{"formula": "SrPbTe2", "sg": "R-3m", "case": "(10-11) surface", "xc": "r2SCAN+rVV10", "surface energy [J/m²]": 0.51}
{"formula": "Al₁₄Zn₃O₂₄", "sg": "I4̄m2, No. 119", "xc": "HSE", "volume [Å³ per atom]": 9.4}
{"formula": "YHoLi₂Te₄", "sg": "P3m1, No. 156", "xc": "r2SCAN+rVV10", "remark": "4f moments left out", "net magnetic moment [μB per atom]": 0.00}
{"formula": "Be₃Fe₂Hf", "sg": "P6/mmm, No. 191", "xc": "r²SCAN", "net magnetic moment [μB per atom]": 0.00}
{"formula": "ScBiO₄", "sg": "P2/c, No. 13", "case": "(111̄) face", "xc": "r²SCAN", "remark": "a learned potential puts a cut that couldn't be used 0.09 J/m² lower", "semilocal ionisation energy [eV]": 7.72, "semilocal electron affinity [eV]": 6.05}
{"formula": "GaFe₃Ba₈S₁₆", "sg": "Pm, No. 6", "case": "neutral Vac_S center", "xc": "r2SCAN+rVV10", "change of the net moment by a vacancy [μB]": -0.87}
{"formula": "Ni₂Zr₃Sc₃H", "sg": "Cm, No. 8", "xc": "r²SCAN", "volume [Å³ per atom]": 18.1}
{"formula": "Ta₂La₃N₆", "sg": "I4/mmm, No. 139", "xc": "r²SCAN", "shear modulus [GPa]": 91, "Young's modulus [GPa]": 232}
{"formula": "AuDyS₂", "sg": "R3̄m, No. 166", "xc": "HSE", "volume [Å³ per atom]": 26.9}
{"formula": "Ga₂Ag₉Pt₇", "sg": "P3m1, No. 156", "case": "(0001) face, sites: 1", "xc": "RPA, on RPBE's structures", "adsorption energy of O in the RPA [eV]": 1.45, "adsorption energy of OH in the RPA [eV]": 0.53, "adsorption energy of O less that of OH in the RPA [eV]": 0.92}
{"formula": "Ba2CdTeO6", "sg": "I4/m", "case": "(101) surface, against: water", "xc": "band alignment (HSE06, as a correction to r2SCAN+rVV10)", "remark": "about 1.7 eV more on a face of like energy", "margin for making oxygen at pH 7 by HSE06 [eV]": 0.15}
{"formula": "Hf₂N₂Te", "sg": "Immm, No. 71", "xc": "HSEsol", "calculated band gap [eV]": 1.44}
{"formula": "CuCoLa₂Ge₂N₂", "sg": "P4̄m2, No. 115", "case": "(111) face", "xc": "RPBE", "adsorption energy of N by RPBE [eV]": 0.11}
{"formula": "Mo₂Te₃Se", "sg": "P6₃/mmc, No. 194", "xc": "r2SCAN+rVV10", "net magnetic moment [μB per atom]": 0.00}
{"formula": "Ba3MoO6", "sg": "P21/c", "xc": "r²SCAN", "density [g/cm³]": 5.94, "energy above competing phases [meV/atom]": 23, "cohesive energy [eV/atom]": 5.67}
{"formula": "Ti₂NiS₄", "sg": "C2/m, No. 12", "xc": "r²SCAN", "shear modulus [GPa]": 57, "Young's modulus [GPa]": 138}